Calculated properties

Mn$_6$FeCu (Pm$\bar{3}$, no. 200), neutral vacant Cu site, vs. pure elements, 32 atoms/cell
functional: DFT-PBE
remark: doubtful
formation energy: 0.79 eV

YSc$_2$N$_3$ (P$\bar{3}$m1, no. 164), neutral vacant Y site, vs. pure elements, 36 atoms/cell
functional: PET-OMAD-S (machine-learned potential)
formation energy: 8.42 eV

LaAgF$_4$ (R$\bar{3}$m, no. 166), neutral vacant Ag site, vs. pure elements, 24 atoms/cell
functional: DFT-PBE
formation energy: 1.14 eV

Sn2GeSi (P3m1), neutral Ge vacancy (next to 4 Si), 32-atom cell, from the pure elements
functional: MACE-MPA-0 (machine-learned potential)
formation energy: 1.28 eV

ordered Al$_{0.5}$Ga$_{1.5}$O$_3$ (Cm, no. 8), neutral vacant O site (site 6 of 6), vs. pure elements, 30 atoms/cell
functional: SevenNet-0 (machine-learned potential)
formation energy: 5.17 eV

MgZn$_5$O$_6$ (P3m1, no. 156), neutral Mg on the Zn site (site 5 of 5), vs. pure elements, 36 atoms/cell
functional: revPBE
remark: doubtful: it includes the strain energy of another functional's geometry
formation energy: -2.45 eV

Cd3ZnS4 (P3m1), neutral Cd vacancy (site 2 of 3), 32-atom cell, from the pure elements
functional: DFT-PBE
formation energy: 3.91 eV

Li$_2$MgSi (P$\bar{4}$3m, no. 215), neutral vacant Li site (site 2 of 3), vs. pure elements, 32 atoms/cell
functional: DFT-PBE
remark: doubtful: it includes the strain energy of another functional's geometry
formation energy: 0.65 eV

ordered Cd$_{0.5}$Zn$_{0.5}$Sn$_{0.5}$Ge$_{0.5}$O$_3$ (R3, no. 146), neutral Sn self-interstitial, vs. pure elements, 40 atoms/cell
functional: PET-OMat-S (machine-learned potential)
formation energy: 2.82 eV

Ga$_4$Al$_2$N$_5$P (P3m1, no. 156), neutral vacant Ga site (site 2 of 4), vs. pure elements, 36 atoms/cell
functional: DFT-r2SCAN
remark: doubtful: it includes the strain energy of another functional's geometry
formation energy: 4.87 eV

BiSb3Te6 (Cm), neutral Te vacancy (next to 2 Bi), 30-atom cell, from the pure elements
functional: PBE+D3
remark: doubtful: it includes the strain energy of another functional's geometry
formation energy: 1.02 eV

Na$_2$MnCoAs$_2$ (P$\bar{4}$m2, no. 115), neutral vacant Mn site, vs. pure elements, 24 atoms/cell
functional: MACE-MPA-0 (machine-learned potential)
formation energy: 0.81 eV

ordered Al$_{1.5}$Ga$_{0.5}$O$_3$ (R$\bar{3}$, no. 148), neutral vacant Al site (site 1 of 2), vs. pure elements, 40 atoms/cell
functional: DFT-PBE
formation energy: 12.09 eV

LaMnSi (P4/nmm), neutral Mn vacancy, 24-atom cell, from the pure elements
functional: MACE-MPA-0 (machine-learned potential)
formation energy: 1.18 eV

ordered In$_{0.5}$Ga$_{0.5}$N (P3m1, no. 156), neutral vacant N site (next to 1 Ga and 3 In), vs. pure elements, 36 atoms/cell
functional: DFT (LDA)
formation energy: 1.91 eV

zircon (ZrSiO$_4$), neutral Si on the Zr site, vs. pure elements, 36 atoms/cell
functional: DFT-PBE
remark: doubtful: it includes the strain energy of another functional's geometry
formation energy: 6.72 eV

ordered Ga$_{1.5}$Al$_{0.5}$NAs (Cmm2, no. 35), neutral Ga on the Al site, vs. pure elements, 32 atoms/cell
functional: DFT-PBEsol
formation energy: 0.95 eV

ordered W$_{0.5}$Mo$_{0.5}$Se$_2$ (P$\bar{6}$m2, no. 187), neutral vacant Mo site, vs. pure elements, 24 atoms/cell
functional: DFT (LDA)
formation energy: 5.16 eV

SrInSn (P6$_3$/mmc, no. 194), neutral vacant Sn site, vs. pure elements, 36 atoms/cell
functional: SCAN
remark: doubtful: it includes the strain energy of another functional's geometry
formation energy: 1.39 eV

spinel CdIn$_2$O$_4$ (Fd$\bar{3}$m, no. 227), neutral vacant Cd site, vs. pure elements, 28 atoms/cell
functional: DFT-PBEsol
formation energy: 5.80 eV

GaAl$_2$AsSb$_2$ (Cm, no. 8), neutral Sb on the As site, vs. pure elements, 30 atoms/cell
functional: DFT-r2SCAN
formation energy: 0.57 eV

ordered NaGa$_{0.5}$Al$_{0.5}$O$_2$ (Pc, no. 7), neutral vacant Ga site, vs. pure elements, 32 atoms/cell
functional: DFT-PBEsol
formation energy: 10.17 eV

Sn$_2$GeSTe$_2$ (P3m1, no. 156), neutral vacant Sn site (3-fold site), vs. pure elements, 24 atoms/cell
functional: DFT-PBE
formation energy: 0.67 eV

ordered InP$_{0.75}$As$_{0.25}$ (Amm2, no. 38), neutral In on the P site (site 2 of 2), vs. pure elements, 32 atoms/cell
functional: r2SCAN+rVV10
remark: doubtful: it includes the strain energy of another functional's geometry
formation energy: 2.59 eV

ordered Ge$_{1.5}$Si$_{1.5}$N$_4$ (Imm2, no. 44), neutral vacant N site (site 3 of 4), vs. pure elements, 28 atoms/cell
functional: revPBE
remark: doubtful: it includes the strain energy of another functional's geometry
formation energy: 2.77 eV

ordered W$_{0.5}$Mo$_{0.5}$SSe (Pm, no. 6), neutral W on the Mo site (next to 1 S and 5 Se), vs. pure elements, 24 atoms/cell
functional: vdW-DF-cx
remark: doubtful: it includes the strain energy of another functional's geometry
formation energy: 0.42 eV

NbSi2 (P3212), neutral Si-on-Nb antisite, 27-atom cell, Nb-rich
functional: DFT-r2SCAN
formation energy: 5.60 eV

corundum-type Ga$_2$O$_3$, neutral Li in an interstitial position, 40-atom host supercell, Ga-rich regime
functional: PET-OMat-S (machine-learned potential)
formation energy: -0.15 eV

Ni$_{20}$B$_6$Sn$_3$ (Fm$\bar{3}$m, no. 225), neutral vacant B site, vs. pure elements, 29 atoms/cell
functional: DFT-PBEsol
remark: doubtful
formation energy: 1.95 eV

TiTaNbC$_3$ (P3m1, no. 156), neutral vacant Ta site, vs. pure elements, 24 atoms/cell
functional: PET-OMat-S (machine-learned potential)
formation energy: 5.21 eV

Hg$_2$ZnTe$_3$ (C2, no. 5), neutral vacant Zn site, vs. pure elements, 24 atoms/cell
functional: PBE+D3(BJ)
remark: doubtful: it includes the strain energy of another functional's geometry
formation energy: 1.45 eV

TiReGe (P31m, no. 157), neutral Ge on the Ti site, vs. pure elements, 27 atoms/cell
functional: DFT-PBE
formation energy: 3.43 eV